{"formula": "ZnMg4Se5", "sg": "R3m", "xc": "r2SCAN", "effective mass of electrons [m_e]": 0.20}
{"formula": "C15H7Cl2N4O2", "sg": "P2_1/c", "case": "2 GPa", "xc": "rev-vdW-DF2", "effective mass of electrons [m_e]": 0.74}
{"formula": "Zn3GeS4", "sg": "Pmm2", "xc": "PBEsol", "effective mass of electrons [m_e]": 0.53}
{"formula": "AlLiSe2", "sg": "I-42d", "case": "ε = -2.4% along [100], all other strain components zero", "xc": "PBEsol", "effective mass of electrons [m_e]": 0.39}
{"formula": "BaAu2GeS2Se2", "sg": "P21212", "xc": "r2SCAN", "effective mass of electrons [m_e]": 0.32}
{"formula": "GaAlN2", "sg": "Cm", "xc": "LDA", "effective mass of electrons [m_e]": 0.26}
{"formula": "Ag7Zr6F31", "sg": "R-3", "xc": "HSE06", "effective mass of electrons [m_e]": 0.72}
{"formula": "Al4SeS3", "sg": "P1", "case": "lattice fixed to that of Ga4SeS3", "xc": "LDA", "remark": "doubtful", "effective mass of electrons [m_e]": 0.42}
{"formula": "C5H5NTe3", "sg": "P-1", "xc": "HSE06+D3(BJ)", "effective mass of electrons [m_e]": 1.28}
{"formula": "Mg4S2SeTe", "sg": "P-4m2", "xc": "HLE17", "effective mass of electrons [m_e]": 0.30}
{"formula": "WBi6O12", "sg": "R-3", "xc": "r2SCAN", "effective mass of electrons [m_e]": 0.85}
{"formula": "CdHgZn3Se5", "sg": "Imm2", "xc": "PBEsol+D3", "effective mass of electrons [m_e]": 0.06}